DFT results

transition-state theory on rev-vdW-DF2//r2SCAN+rVV10 (no better than guessing on published processes) run on bare Ru(0001) versus amorphous HfO2 with 6.7 OH per nm², initial uptake of tetrakis(dimethylamido)hafnium after the inhibitor (dimethylamino)trimethylsilane (100 Pa; a layer with a one-molecule gap in each cell wherever it stays), precursor at 10 Pa (remark: this method missed its lab check on sticking probabilities; first steps on ideal surfaces, not a film's selectivity; one patch of a glass that a learned potential made; this approach missed its lab check on selectivity; uptake on HfO2 is rough; uptake on Ru(0001) may be too high) finished: log10 of the relative uptake rate on Ru(0001) versus HfO2 at 150 °C = 3.1, log10 of the relative uptake rate on Ru(0001) versus HfO2 at 250 °C = 4.3